Computed values

a freestanding (111) membrane of 5 cation layers taken from the rhombohedral R3 polymorph of HfO2 (indexed on a 5.1 × 5.1 × 5.1 Å cell, with 2 × (O replaced by NH) on each face per 44 Å² cell, faces named by its polarization as cut) was studied in r2SCAN+rVV10 (remark: not checked against measurements; the film left that phase as it relaxed, and what it became depends on the search), where its mean bond length in cation layer 1 (counted from the polarization's positive face) equals 2.180 Å, its mean bond length in cation layer 2 (counted from the polarization's positive face) equals 2.151 Å, its mean bond length in cation layer 3 (counted from the polarization's positive face) equals 2.151 Å, its mean bond length in cation layer 4 (counted from the polarization's positive face) equals 2.151 Å and its mean bond length in cation layer 5 (counted from the polarization's positive face) equals 2.180 Å. a wurtzite ZnO (0001) slab model (space group P63mc, 10 cation layers, no substrate) (2 each of F⁻ and H⁺ adsorbed on the positive and negative surfaces, respectively, per 2×2 cell of 36 Å²) was studied in r2SCAN+rVV10 (remark: not checked against measurements), where its mean bond length in cation layer 1 (counted from the polarization's positive face) equals 2.020 Å, its mean bond length in cation layer 2 (counted from the polarization's positive face) equals 1.975 Å, its mean bond length in cation layer 3 (counted from the polarization's positive face) equals 1.971 Å, its mean bond length in cation layer 4 (counted from the polarization's positive face) equals 1.971 Å, its mean bond length in cation layer 5 (counted from the polarization's positive face) equals 1.971 Å and its mean bond length in cation layer 6 (counted from the polarization's positive face) equals 1.970 Å. Within r2SCAN+rVV10, a free-standing 7-cation-layer film of hexagonal P-3m1 La2O3 with (11-20) faces (bare slab, Miller indices for a 3.9 × 3.9 × 6.1 Å cell) (remark: not checked against measurements) is found to have a mean bond length in cation layer 1 (counted from the surface, mean of both faces) of 2.330 Å, a mean bond length in cation layer 2 (counted from the surface, mean of both faces) of 2.467 Å, a mean bond length in cation layer 3 (counted from the surface, mean of both faces) of 2.454 Å and a mean bond length in cation layer 4 (counted from the surface, mean of both faces) of 2.437 Å. Within r2SCAN+rVV10, a free-standing rutile (P42/mnm) TiO2(001) slab with 10 cation layers ((2×2) cell, peroxide-type oxygen coverage of 3 added O per 84 Å² on each side) (remark: not checked against measurements) is found to have a mean bond length in cation layer 1 (counted from the surface, mean of both faces) of 1.863 Å, a mean bond length in cation layer 2 (counted from the surface, mean of both faces) of 1.928 Å, a mean bond length in cation layer 3 (counted from the surface, mean of both faces) of 1.935 Å, a mean bond length in cation layer 4 (counted from the surface, mean of both faces) of 1.944 Å and a mean bond length in cation layer 5 (counted from the surface, mean of both faces) of 1.944 Å. Within r2SCAN+rVV10, a free-standing Hf0.5Zr0.5O2 slab (parent phase: tetragonal P42/nmc, orientation: (112), cation layers: 8) (hkl relative to a 3.6 Å × 3.6 Å × 5.2 Å cell, alternating Hf and Zr cation planes, each surface covered with 1 HCl per 37 Å² cell) (remark: not checked against measurements; it may have no barrier to the lower form; sensitive to the arrangement of H; only metastable) is found to have a mean bond length in cation layer 1 (counted from the face with the higher vacuum level) of 2.124 Å, a mean bond length in cation layer 2 (counted from the face with the higher vacuum level) of 2.106 Å, a mean bond length in cation layer 3 (counted from the face with the higher vacuum level) of 2.160 Å, a mean bond length in cation layer 4 (counted from the face with the higher vacuum level) of 2.142 Å, a mean bond length in cation layer 5 (counted from the face with the higher vacuum level) of 2.139 Å and a mean bond length in cation layer 6 (counted from the face with the higher vacuum level) of 2.175 Å. Within r2SCAN+rVV10, a free-standing rutile (P42/mnm) GeO2(100) slab with 6 cation layers ((2×2) surface cell of 51 Å², 3 H2O adsorbed per side) (remark: not checked against measurements) is found to have a mean bond length in cation layer 1 (counted from the surface, mean of both faces) of 1.890 Å, a mean bond length in cation layer 2 (counted from the surface, mean of both faces) of 1.887 Å and a mean bond length in cation layer 3 (counted from the surface, mean of both faces) of 1.888 Å.